Calculations on Au2CuTi [P4/mmm, no. 123] with GGA-PBEsol yield a volume per atom of 15 Å^3/atom.

With PBEsol+DMFT, we obtain for Al3Co [P63/mmc, no. 194] a largest long-lived d-shell local moment in the paramagnetic state of 0.035 μB, a largest instantaneous d-shell magnetic moment of 1.310 μB and a quasiparticle mass enhancement factor m*/mb of 1.113.

Calculations on BiCuK3MgO6 [C2, no. 5] with MS1 (remark: doubtful: it includes the strain energy of another functional's geometry) yield a formation energy of -1.4 eV/atom.

With GGA-PBEsol, we obtain for N6NbTi2Zr3 [P3m1, no. 156] (remark: without LO-TO splitting) a highest phonon wavenumber at q = 0 (without LO–TO splitting) of 559 cm⁻¹.

Calculations on baddeleyite-type O2Ti (+4.5% shear strain between [100] and [010]) with r2SCAN meta-GGA (remark: without LO-TO splitting) yield a highest phonon wavenumber at q = 0 (without LO–TO splitting) of 804 cm⁻¹. Measurements on unstrained O2Ti (rutile, P42/mnm) find a highest zone-centre phonon of 826 cm⁻¹ (Raman-active B2g mode).

With GW (G0W0@PBE), we obtain for CsHO [Cmc21, no. 36] (-1.5% biaxial strain in the (001) plane) a theoretical band gap of 6.0 eV.

Calculations on HfPd [P4/nmm, no. 129] with MS-B86bl (remark: doubtful) yield an avg. Fermi velocity vF of 2.718 10⁵ m/s.

Calculations on CN2Rb2 [C2/m, no. 12] with GGA-PBEsol yield an electron effective mass of 0.61 m₀.

Calculations on PtTa6W [I4/mmm, no. 139] with GGA-PBEsol yield a theoretical band gap of 0.0 eV.

Calculations on Br2ClInMg [P4/mmm, no. 123] (+2% uniaxial strain along [110]) with revM11 (remark: doubtful: the run may have ended in a false, metastable or unconverged electronic or spin state) yield a theoretical smallest direct gap of 8.163 eV.

With rVV10, we obtain for PdS3Si [C2/m, no. 12] (-0.75% uniaxial strain along [010]) an E_strain of 0.486 meV atom⁻¹ and a uniaxial stress (+ tensile, − compressive) of -0.982 GPa.

Calculations on Y2IrSi [Amm2] with GGA-PBEsol yield a mean density of states in a window of roughly ±0.2 eV centred on EF of 0.682 states/eV per atom, an avg. Fermi velocity vF of 3.115 10⁵ m/s, a shear modulus (VRH average) of 33.23 GPa, an E_VRH of 89.92 GPa, a ν_VRH of 0.353 and an aggregate compressional wave velocity VP of 4.339 km s⁻¹.